Simulation summary

NiAs-type CoSb by DFT (LDA) => theoretical bandgap 0.00 eV
orthorhombic ZnAlGaO4 [Imma] by r²SCAN+D4 => theoretical bandgap 3.99 eV
tetragonal Ba2SeH2 [I4/mmm], biaxial ε_∥ = -1%, (100) plane by PET-OMat-S+D3(BJ) (machine-learned potential) => lowest zone-center optical phonon frequency (negative if imaginary) 70.01 cm-1
orthorhombic Si4C3Ge [Pmm2], biaxial ε_∥ = +2%, (001) plane by MS-B86bl => V/N 12.7 A^3/atom